{"compound": "TiV2Mo5", "space_group": "I4/mmm", "method": "r2SCAN", "ratio of absorption cross-section to particle volume for a small sphere suspended in water at wavelengths of 400 to 700 nm [μm²/μm³]": 10, "ratio of absorption cross-section to particle volume for a small sphere suspended in water at wavelengths of 700 to 1350 nm [μm²/μm³]": 3.8}
{"compound": "ScHf2N3", "space_group": "P-3m1", "method": "r2SCAN", "ratio of absorption cross-section to particle volume for a small sphere suspended in water at wavelengths of 400 to 700 nm [μm²/μm³]": 58, "ratio of absorption cross-section to particle volume for a small sphere suspended in water at wavelengths of 700 to 1350 nm [μm²/μm³]": 1.3}
{"compound": "SrLaPd4Si4", "space_group": "P4/mmm, No. 123", "method": "r2SCAN", "ratio of absorption cross-section to particle volume for a small sphere suspended in water at wavelengths of 400 to 700 nm [μm²/μm³]": 30, "ratio of absorption cross-section to particle volume for a small sphere suspended in water at wavelengths of 700 to 1350 nm [μm²/μm³]": 5.7}
{"compound": "SrCu2Zn5", "space_group": "Immm, No. 71", "method": "r2SCAN", "ratio of absorption cross-section to particle volume for a small sphere suspended in water at wavelengths of 400 to 700 nm [μm²/μm³]": 19, "ratio of absorption cross-section to particle volume for a small sphere suspended in water at wavelengths of 700 to 1350 nm [μm²/μm³]": 2.2}
{"compound": "Sc4Co3In", "space_group": "P4/mmm", "method": "r2SCAN", "ratio of absorption cross-section to particle volume for a small sphere suspended in water at wavelengths of 400 to 700 nm [μm²/μm³]": 12, "ratio of absorption cross-section to particle volume for a small sphere suspended in water at wavelengths of 700 to 1350 nm [μm²/μm³]": 6.6}
{"compound": "La8RuSn2", "space_group": "C2/m, No. 12", "method": "r2SCAN", "ratio of absorption cross-section to particle volume for a small sphere suspended in water at wavelengths of 400 to 700 nm [μm²/μm³]": 14, "ratio of absorption cross-section to particle volume for a small sphere suspended in water at wavelengths of 700 to 1350 nm [μm²/μm³]": 5.0}
{"compound": "BaPt2CuGa4", "space_group": "R-3m, No. 166", "method": "r2SCAN", "ratio of absorption cross-section to particle volume for a small sphere suspended in water at wavelengths of 400 to 700 nm [μm²/μm³]": 25, "ratio of absorption cross-section to particle volume for a small sphere suspended in water at wavelengths of 700 to 1350 nm [μm²/μm³]": 4.6}
{"compound": "Pu2BrCl4", "space_group": "R-3m, No. 166", "method": "r2SCAN+U", "ratio of absorption cross-section to particle volume for a small sphere suspended in water at wavelengths of 400 to 700 nm [μm²/μm³]": 2.8, "ratio of absorption cross-section to particle volume for a small sphere suspended in water at wavelengths of 700 to 1350 nm [μm²/μm³]": 0.55}